First-principles data

Formula	System	Method	Longest C-N bond length within the adsorbate [Å]	Longest Al-O bond length within the adsorbate [Å]	Longest O-C bond length within the adsorbate [Å]	Longest C-C bond length within the adsorbate [Å]	Longest C-F bond length within the adsorbate [Å]
Al(N(CH3)2)2(hfac) adsorbed on Al/Cu-terminated η2-CuAl(001) (axes b < c < a)	hfac: hexafluoroacetylacetonate	rev-vdW-DF2	1.49	2.03	1.45	1.53	1.37